With r2SCAN+rVV10, we obtain for the band of the antisymmetric deformation of CH3 bonded to Si (6 modes per cell) at the reacting site before the step O-SiMe3* + SiCl4 → O-SiCl3* + SiMe3Cl (earlier: SiMe3(NMe2) binds at O-H and loses NMe2 as HNMe2) on α-cristobalite SiO2(101) surface with 4.9 single silanol groups per nm² (cell area 1.6 nm²) (remark: such values missed their lab check in r2SCAN+rVV10) an intensity-weighted mean harmonic frequency of 1455 1/cm and a harmonic frequency with H replaced by D of 1049 1/cm.